DFT results

cyclo[CH$_2$CH$_2$CH$_2$CH$_2$CH]/IrSi(011), Si-terminated (axes b < a < c) | rev-vdW-DF2 | minimum bond length from adsorbed-species carbon to surface silicon 1.92 Å | maximum C-C bond length within the adsorbate 1.56 Å
zirconium thallium carbide MAX phase, at the r2SCAN equilibrium geometry | r2SCAN + Boltzmann transport with a constant mean free path (remark: this method missed its lab check; so anisotropic that a polycrystal's value can lie far from the mean) | low-field Hall coefficient R$_0$ for H ∥ a at T = 295 K 15.3 ×10⁻¹⁰ m³/C | low-field ordinary Hall coefficient R$_H$ at 295 K for B ∥ c 5.02 ×10⁻¹⁰ m³/C | directional mean of the ordinary Hall coefficient for ω$_{cτ}$ ≪ 1 at 295 K (R$_H$ < 0 for electrons) 11.9 ×10⁻¹⁰ m³/C
InAs(110) clean surface, reaction Hf(NMe2)4 → Hf(NMe2)3* + NMe2* (dissociative adsorption), slab model with a 1.57 nm² lateral cell | r2SCAN+rVV10 (remark: not checked against measurements) | E$_{ads}$ of the unreacted molecule (negative = bound) -1.93 eV | reaction energy relative to the separated reactants, product at the best site found -1.00 eV
reaction chd* → cyclo[CH2CHCHCHCHCH]* + H* on Ru/Si-terminated CsCl-type RuSi(110), chd: 1,3-cyclohexadiene | harmonic transition-state theory on r2SCAN+rVV10//rev-vdW-DF2 (remark: the same calculation in rev-vdW-DF2 missed its lab check on barriers) | decadic logarithm of the forward rate coefficient in s⁻¹ at 200 °C 4.8 | decadic logarithm of the forward rate coefficient in s⁻¹ at 300 °C 6.3 | decadic logarithm of the forward rate coefficient in s⁻¹ at 400 °C 7.3 | log10 of the reverse rate coefficient in s⁻¹ per surface site at 300 °C, for unit coverages of the reacting species 6.7 | log10 of the probability of reaction per surface impingement from the gas at 300 °C 0.0